Simulation summary

Compound & Space group & Case & Method & Remark & Result \\
\hline
second transition state in the aqueous cleavage of the B-O bond of BF2-OSi(OH)3 (a cluster model of borosilicate glass) by H3PO4 with H3O⁺ & - & 3 further explicit waters, etchant at 1 mol/L, its parts already together, associative path; at this point: H transfer & B3LYP-D4/C-PCM & - & B–O distance to the leaving group 1.494 Å; magnitude of the imaginary vibrational frequency 596 1/cm \\
3C-GaP & - & P-on-Ga antisite defect, M$_{tot}$ = 1 μ_B at q = +1, M$_{tot}$ = 0 μ_B at q = 0 & HISS & the carrier changes its orbital on the way; one vibration describes it poorly; from an extrapolated curve; such barriers missed their lab check, and real ones can be far lower & ΔE$_{b}$ for hole capture, q = 0 (classical, from potential energy curves along the configuration coordinate) 0.00 eV \\
F* on O-precovered, Si-terminated tetragonal WSi$_{2}$(112) (12.9 O/nm²) & - & in-plane cell area 1.24 nm² & r2SCAN+rVV10//rev-vdW-DF2 & the same calculation in rev-vdW-DF2 missed its lab check on clean surfaces; the surface itself rearranges; may include a further rebuilding of the surface & adsorption energy E$_{ads}$ (negative = bound) -5.77 eV; adsorption energy difference from the bare surface (positive if weaker) -0.16 eV \\
first intermediate in the aqueous cleavage of the Si-O bond of Si-OH at a corner of the cube Si8O12, whose other corners bear H (a cluster model of SiO2) by water & - & 3 further explicit waters, in pure water, associative path; at this point: adduct & ωB97M-V/SMD//B3LYP-D4 & - & Wiberg bond index (WBI) for the Si-O bond to the departing group 0.71; IAO charge on the central Si atom 1.89 e; leaving O atom charge (IAO) -0.87 e \\
clean Si$_{0.5}$Ge$_{0.5}$(001)-(2×1) surface & - & gain peak (mostly the symmetric B-H stretch of BH2 bonded to Si) in the infrared difference spectrum (after less before, reacting groups only, field normal to the surface, 20 cm-1 line width) of the step BH3(g) → BH2* + H* (at the two atoms of one dimer (bare Si and bare Si)), in-plane cell area of 2.5 nm² & r2SCAN+rVV10 & the product may have lower forms & wave number (harmonic) 2557 1/cm \\
clean Si(001)-2×1, with its top two layers of Ge & - & band of the bend of GeH bonded to three Ge (2 modes per cell) at the reacting site after the step AsH3(g) → AsH2* + H* (at the two atoms of one dimer (bare Ge and bare Ge)), 2.4 nm² cell & rev-vdW-DF2 & not checked against measurements; the product may have lower forms & IR intensity per cell with the field normal to the surface 0.7 km/mol \\
near-interface W_Zn plus H in an a-HfO$_{2}$/a-InGaZn$_{4}$O$_{7}$ stack & - & distance from interface 1 into the amorphous InGaZn$_{4}$O$_{7}$: 2.7 Å & TASK & one site in one model; a metastable level in HSE06; the glass itself may hold the carrier; includes a wider rearrangement of the stack; an unsure charge correction; its depth differs with its charge; not checked against measurements & +4/+3 CTL referenced to the VBM of amorphous InGaZn$_{4}$O$_{7}$ 2.02 eV \\
Si-terminated Mo$_{5}$Si$_{3}$(110) slab with adsorbed cyclo[CH(SiI$_{2}$)CHCHCHCH] & - & - & optB88-vdW//rev-vdW-DF2 & the same calculation in rev-vdW-DF2 missed its lab check; some starts fell apart, so it may be short-lived & energy of formation from HI(g), SiH$_{4}$(g), CH$_{4}$(g) and H$_{2}$(g) 2.01 eV \\
TaN & P$\bar{6}$2m & Zn solute, element-rich limits at μ$_{i}$ = μ$_{i}$(pure element) or where a vacancy formation energy reaches zero, other compounds neglected & optB86b-vdW on r2SCAN geometries & not checked against measurements; may not be converged with the cell's size; this route is in doubt & equilibrium activation energy for diffusion by the interstitial mechanism, relative to its most stable site (Ta-rich limit) 7.17 eV; equilibrium activation energy for diffusion by the interstitial mechanism, relative to its most stable site (N-rich limit) 9.85 eV \\
amorphous 1:3:6 indium-gallium-zinc oxide & - & Zn atom (neighbours O at 1.84, 1.85 and 1.96 Å; nearest metal Zn at 2.96 Å; 2.01 Å from the defect) at an O vacancy (charge +2; the missing O was bonded to 1 Ga and 3 Zn; nearest metals Zn at 2.0 Å, Zn at 2.0 Å, Ga at 2.2 Å, Zn at 2.8 Å and Ga at 3.0 Å) & LAK on r2SCAN geometries & such values missed their lab check; a learned potential made the glass; includes a lasting rearrangement of the glass & ⁶⁷Zn C_Q 55.2 MHz; η (EFG) 0.50 \\
InAlP$_{2}$:Si (space group P-4m2) with Si substituting 1.56% of P, [Si_P] = 3.4×10²⁰ cm⁻³ & - & chemically ordered alloy, periodic neutral impurities, r2SCAN lattice of the undoped host, spin-orbit coupling neglected & TASK on r2SCAN geometries & not checked against measurements & total magnetic moment per dopant 0.99 μB; local magnetic moment of Si 0.15 μB; mag. moment on the atoms bonded to Si 0.10 μB \\
the reaction HF* → F* + H* on Ru/Si-terminated CsCl-type RuSi(110) precovered with 10.3 F per nm² & - & 0.97 nm² cell & RPBE//rev-vdW-DF2 & the layer has a lower arrangement that the search missed; the barrier may be too high, as the path starts above the reactants' lowest state; the surface itself rearranges; counts from the reactant's rearranged layer; the top may be too high, as its layer is in a higher form than the reactant's; the search may have missed a lower arrangement of the layer; may include a further rebuilding of the surface; the layer is metastable; a lower path, on which other bonds change too, may exist; it binds differently on the clean surface & transition-state energy relative to that on the clean surface, both referenced to the gas phase 1.07 eV \\
indium gallium oxide (amorphous, 3 In per 1 Ga) & - & O atom (bonded to 3 In and 1 Ga; 3.48 Å from the defect) at an O vacancy (charge 0; the missing O was bonded to 3 In; nearest metals In at 1.6 Å, In at 1.8 Å, In at 2.3 Å, Ga at 3.6 Å and In at 3.8 Å) & LAK on r2SCAN geometries & such values missed their lab check; a learned potential made the glass & ¹⁷O NMR quadrupolar coupling parameter C_Q 2.63 MHz \\
bare Ru(0001) & - & band of the symmetric C-H stretch of CH2 bonded to C and three Ru (one mode per cell) at the reacting site after the step ZnEt2 → ZnEt* + Et*, 1.0 nm² cell & rev-vdW-DF2 & such values missed their lab check in r2SCAN+rVV10; the product may have lower forms & wave number (harmonic) 2304 1/cm \\
O$_{2}$ adsorbate on Ir(100) & - & - & RPBE//rev-vdW-DF2 & the same calculation in rev-vdW-DF2 missed its lab check & adsorption energy E$_{ads}$ (negative = bound) -1.32 eV; E$_{f}$ (vs. H$_{2}$O(g), H$_{2}$(g)) 3.40 eV \\
Nb$_{2}$N & P$\bar{3}$1m & Cl bound to the N vacancy, most stable of the nonequivalent N vacancy sites, Cl neighboring 6 Nb & r2SCAN+rVV10 on rescaled r2SCAN geometries & not checked against measurements; the lowest interstitial has a host atom off its site, which may take a high barrier to reach; in the undisturbed crystal it would dissolve less, bind to vacancies more strongly and perhaps move faster & vacancy trapping energy of interstitial chlorine neglecting zero-point energy (positive when trapping is favorable) 2.30 eV; E$_{b}$(Cl–vacancy) for interstitial Cl (positive = bound, incl. r²SCAN ZPE) 2.30 eV \\
gaseous Mg(OH)2 & - & name: dihydroxomagnesium & binary-encounter-Bethe (BEB) theory on G0W0 levels//ωB97X-D3(BJ) & not checked against measurements & Maxwellian electron-impact ionization rate coefficient at T$_{e}$ = 2 eV 1.7e-16 m³/s; Maxwellian electron-impact ionization rate coefficient at T$_{e}$ = 3 eV 1.4e-15 m³/s; Maxwellian electron-impact ionization rate coefficient at T$_{e}$ = 5 eV 9.4e-15 m³/s; Maxwellian electron-impact ionization rate coefficient at T$_{e}$ = 10 eV 4.8e-14 m³/s \\
cubic diamond (C) & - & Mg on a lattice site paired with O on a lattice site, charge +2, spin 1, about C3v symmetry, nucleus: Mg with 1 O at 1.77 Å and 11 C at 1.87 to 2.57 Å, part of the defect, 1.87 Å from the atom with the most spin & DD-PBE0 on HSE06 geometries & - & C$_{Q}$(²⁵Mg) -5.30 MHz; Voronoi spin population of the atom 0.126 electrons \\
zinc-blende ZnS & F-43m & Pb on Zn's site, net spin 1 μB at charge +1 and 0 μB at charge 0 & HISS & - & configuration-coordinate difference ΔQ between the q = +1 and q = 0 equilibrium geometries 1.85 amu^½ Å; maximum atomic displacement between charge states +1 and 0 0.12 Å \\
wurtzite GaN with Ca on 8.33% of the cation sites and Nb on 4.17% of the cation sites & - & stress-free, one quasi-random Ga42Ca4Nb2N48 cell, uniform polarization reversal through the layered hexagonal structure & r2SCAN+rVV10 & - & V/N$_{cation}$ at the transition state 23.07 Å3; ratio of lattice constants c/a at the transition state 1.387; calculated electronic band gap (at the transition state) 1.73 eV \\
amorphous InGaZnO4 of low density (5.24 g/cm³) & - & O atom (neighbours Zn at 2.00 Å (which has 4 O), In at 2.04 Å (4 O), In at 2.08 Å (5 O)), defect-free, quenched sample 8, 1 eV broadening, energy scale calibrated to ZnO's measured peak & r2SCAN with half a core hole & such values missed their lab check; a learned potential made the glass & leading-edge position of the O K-edge XAS at σ$_{abs}$ = 0.25 Mb 530.90 eV; center of mass of the O K-edge XAS spectrum between 528 and 548 eV 538.45 eV; E$_{peak}$ (O K-edge XAS, peak 1 of 4) 532.6 eV; O K-edge XAS peak position (peak 2 of 4) 534.6 eV; photon energy at the 3rd of 4 O K-edge absorption maxima 539.7 eV; O K-edge XANES peak energy (peak 4 of 4) 541.9 eV \\
amorphous Al2O3 between Mo(110) electrodes with 6.2 more O per nm² & - & Al atom (bonded to 4 O at 1.76 to 2.04 Å and 1 N at 1.85 Å; bonded to the added N; 2.6 Å into the amorphous Al2O3 from the electrode's outer plane) at N on O's site (1.0 Å outside the electrode's outer plane) in a stack & r2SCAN ΔSCF & atoms' shifts narrowly missed their lab check; one small model of the interface; the stack has a lower, rebuilt form; includes a wider rearrangement of the stack; atoms move off their sites; the shift's zero is unsure by a few tenths of an eV; the frozen core made Al's shifts 12% off in test molecules & Al 2p XPS peak shift toward higher binding energy relative to the mean line of defect-free a-Al$_{2}$O$_{3}$ at 3–5.5 Å from the metal -1.20 eV \\
gallium zinc oxide (amorphous, 5 Ga per 1 Zn) & - & O atom (bonded to 3 Ga at 1.82 to 2.06 Å), pristine, quenched model 3 & HSE06 on r2SCAN geometries & such values missed their lab check; a learned potential made the glass & ¹⁷O NMR quadrupolar coupling parameter C_Q 5.78 MHz \\
gas-phase ligand exchange Rh(acac)(cod) + AlCl3 → Rh(cod)Cl + Al(acac)Cl2 & - & acac: acetylacetonate, cod: 1,5-cyclooctadiene & r2SCAN-D4//ωB97X-D3(BJ) & not checked against measurements; a lower saddle may exist; a far lower saddle may exist & TS enthalpy at 298 K relative to separated reactants (singlet pathway, step 2 of 2) -141.4 kJ mol⁻¹ \\
amorphous Ga-Zn oxide (Ga:Zn = 1:5) & - & Zn atom (bonded to 5 O; 3.95 Å from the defect) at an O vacancy holding one H (charge -1; as H on metal; the missing O was bonded to 2 Ga and 1 Zn; nearest metals Ga at 1.6 Å, Zn at 2.0 Å, Ga at 2.9 Å, Zn at 3.0 Å and Zn at 3.3 Å) & LAK on r2SCAN geometries & such values missed their lab check; a learned potential made the glass; metals trap two of the electrons, and in HSE06 such forms are almost never as stable as charge +1 & ⁶⁷Zn C_Q 10.5 MHz \\
alpha-quartz SiO$_{2}$ & P3$_{2}$21 & substitutional C impurity at the O site paired with a K interstitial, lowest formation energy configuration for each q & HSE & depends on the cell's size; not checked against measurements & pressure coefficient of the energy separation from the VBM up to the (+1/0) level -95 meV/GPa; d(E$_{C}$ − E$_{T}$)/dp, +1/0 level 200 meV/GPa \\
Ti-N bond cleavage of Ti(OH)$_{3}$-NH$_{2}$ by aqueous HO$_{2}$⁻ with retention of its O-O bond, as a cluster model of the oxidised surface of a nitride of Ti & - & plus 3 explicit H2O, etchant conc. 1 M, route beginning with attachment of the incoming group to the metal & LC-ωPBE-D3(BJ)/SMD//B3LYP-D4 & this method missed its lab check; includes the metal's uptake of water; the metal may hold too few waters & Gibbs free energy of the first transition state (Ti-O bond formation and 2 H transfers) relative to the separated reactants at 25 °C -14.8 kJ mol⁻¹; relative free energy of TS2 at 25 °C (Ti-N cleavage, separated reactants taken as zero) -25.9 kJ mol⁻¹; relative free energy of the product complex (PC) at 25 °C, with the sum of the isolated reactants set to zero -68.2 kJ mol⁻¹ \\
Si$_{2}$Cl$_{6}$* on Si-terminated PtSi(011) (b < a < c) at a preadsorbed F coverage of 5.1 nm⁻² & - & in-plane cell area 1.58 nm² & rev-vdW-DF2 & - & net Bader charge of the adsorbate 0.03 e; Δφ on adsorption -0.15 eV; wavenumber of the stiffest harmonic adsorbate mode 593 1/cm \\
rhombohedral LaAlO3 & R-3c & Mg on Al's site next to Si on Al's site, charge 0 & r²SCAN & - & Bader partial charge q on one oxygen atom lying 0.2 Å from the defect center -1.54 e; Bader partial charge q on one oxygen atom lying 2.5 Å from the defect center -1.56 e; Bader partial charge q on one oxygen atom lying 2.6 Å from the defect center -1.56 e; O Bader charge averaged over 4 atoms located 2.7 Å from the center of the defect -1.54 e; La Bader charge averaged over 2 atoms located 2.7 Å from the center of the defect 2.15 e; O Bader charge averaged over 2 atoms located 2.8 Å from the center of the defect -1.51 e \\
a single Fe adatom at an A step (with a square microfacet) of Os(0001) & - & - & transition-state theory on RPBE with r2SCAN+rVV10's prefactor & the same calculation in r2SCAN+rVV10 missed its lab check on barriers & k$_{edge}$ per path for hopping along the step foot (T = 25 °C) 0.048 s⁻¹; k$_{edge}$ per path for hopping along the step foot (T = 100 °C) 33 s⁻¹; k$_{edge}$ per path for hopping along the step foot (T = 250 °C) 57000 s⁻¹; k$_{edge}$ per path for hopping along the step foot (T = 400 °C) 3.5e+06 s⁻¹ \\
bare CoSi2(111), ending in a Si-Co-Si trilayer & - & ordered monolayer of the thiol C4H10S (R-SH → RS* + ½ H2, R = butyl), 5.47 molecules per nm², 2 per cell & r2SCAN+rVV10 on rev-vdW-DF2 geometries & not checked against measurements & energy of reaction per attached molecule starting from the unfunctionalised substrate and the gas (negative if downhill) -1.37 eV; WF of the uncoated surface 5.34 eV \\
D1a WNi$_{4}$ & - & (001) single crystal, transport along [100], fully diffuse surface scattering (p = 0) & r2SCAN + a Boltzmann size-effect model & not checked against measurements; its bulk resistivity comes from a calculation that missed its lab check & electrical resistivity at T = 295 K for a square cross-section interconnect line with 5 nm width 63.3 uOhm cm; electrical resistivity at T = 295 K for a square cross-section interconnect line with 10 nm width 47.6 uOhm cm; electrical resistivity at T = 295 K for a square cross-section interconnect line with 20 nm width 39.8 uOhm cm \\